Computed values

Formula; Symmetry; Case; Theory; Result; observed
Ag3Mg2F7; I4/mmm; -; hybrid DFT (HSE06); calculated smallest direct gap 4.00 eV; -
Eu₃(BO₃)₂; C2/m, no. 12; -; r2SCAN+U, with Eu²⁺ and U = 5 eV; "position of the lowest unoccupied 4f level (r2SCAN+U) 12.3 eV; uppermost filled 4f level position calculated with r2SCAN + Hubbard U 2.2 eV"; -
ZnFe2O4; R3m; transition: Curie; r2SCAN+U fit to orders; "θ_CW (fit to energies of magnetic configurations) -540 K; magnon bandwidth W from a fit to the energies of magnetic configurations 96 meV; spin wave stiffness coefficient from exchange constants fitted to spin configurations 115 meV Å²"; ZnFe2O4 (spinel, Fd-3m): Curie-Weiss temperature 120 K
K₂Mo₂RuAs₃; Amm2, no. 38; -; DFT (PBE); magnetic moment 0.00 μB per atom; -
SrMg2As2; P-3m1; -; DFT (r2SCAN); "theoretical density 3.80 g/cm3; energy relative to competing phases -125 meV per atom; cohesive energy 3.35 eV/atom"; -
LiSmS2; R-3m; -; DFT (r2SCAN); volume 21.5 Å³/atom; -
Cu2BeS2; I-42d; -; r2SCAN+rVV10; "theoretical density 4.25 g/cm3; energy relative to competing phases 186 meV per atom; cohesive energy 4.10 eV/atom"; -
CsZrSe2; R-3m; -; r2SCAN+rVV10; magnetic moment 0.00 μB per atom; -
Na5CuO4; P-42m; -; a learned potential, on a structure that the potential relaxed and DFT didn't; "MLIP-relaxed volume (no DFT relaxation) 13.82 Å³/atom; ΔE_f with both energy and relaxation from an ML potential instead of DFT -0.915 eV/atom; machine-learned force field energy above the hull of competing phases (MLFF-optimised geometry, not optimised by DFT) 417 meV per atom"; -
Na₃Mg₃As₂P; P4/nmm, no. 129; -; hybrid DFT (HSE06); calculated band-gap energy 1.92 eV; -
ZrPd2Zn; Pmmn; -; DFT (r2SCAN); E_form -0.70 eV/atom; -
Ag2BaSiO4; I-42m; -; hybrid DFT (HSE06); "calculated smallest direct gap 3.18 eV; theoretical density 6.24 g/cm3; energy relative to competing phases 82 meV per atom"; -
K₄Mn₃F₁₂; P2/m, no. 10; -; r2SCAN+U; E_form -3.01 eV/atom; -
AgSeS₈; C2, no. 5; -; DFT (PBE); magnetic moment 0.00 μB per atom; -
Na2Cu8Se5; P3m1; -; hybrid DFT (HSE06); E_form -0.42 eV/atom; -
Sr₃NiH₂O₃; Pmm2, no. 25; -; DFT (r2SCAN); magnetic moment 0.00 μB per atom; -